Simulation summary

Crystal  Symmetry  System  Method  Remark  Indium-115 quadrupole coupling constant eQV_zz/h [MHz]  N↑ − N↓ in the atom's Voronoi cell [electrons]
bixbyite In2O3  Ia-3  Ti on In's site next to interstitial O, charge 0, spin 1/2, on the In site with 6 O at a mean 2.19 Å, about C1 symmetry, nucleus: In with 6 O at 2.12 to 2.20 Å, 3.76 Å from the atom with the most spin  r2SCAN on HSE06 geometries  this charge is never the stable one  117  0.000
monoclinic indium gallium zinc oxide (InGaZnO4)  P2/m, monoclinic  substitutional Co on the Ga site (Co(Ga)), Ga and Zn ordered in rows, charge 0, spin 2, about Cs symmetry, nucleus: In with 6 O at 2.16 to 2.24 Å, 3.66 Å from the atom with the most spin  DD-PBE0 on HSE06 geometries  -  190  0.000